Calculated properties

## gaseous Sc(OH)(OiPr)2⁺, doublet, cation of: hydroxodiisopropoxoscandium
ωB97X-D3(BJ) results
Hirshfeld charge q(Sc): 0.90 e
hydroxo ligand Hirshfeld charge q(OH): -0.21 e
least positive Hirshfeld charge on one isopropoxo ligand: -0.10 e
most positive Hirshfeld charge on one isopropoxo ligand: 0.41 e
Hirshfeld Nα − Nβ for the Sc atom: 0.01
Hirshfeld ρs(OH ligand): 0.01